r²SCAN gives titanium nitride fluoride (TiNF) (F-43m) (on the lattice of HfNF) a calculated direct band gap of 2.300 eV.